First-principles data

compound; symmetry; system; theory; remark; ¹⁷O A_iso [MHz]; ¹⁷O axial hyperfine parameter b with A∥ = a + 2b [MHz]
GaInO₄Zn; #10; Si–O complex (Si_Ga–Oᵢ), Ga and Zn ordered in rows, charge 0, spin 1/2, about C1 symmetry, nucleus: O with 1 Si at 1.70 Å and 1 Ga at 1.83 Å, 2.02 Å from the atom with the most spin; r2SCAN on HSE06 geometries; "this charge is never the stable one; in a test radical the isotropic part was over 25% off the all-electron value"; -87.8; -70.0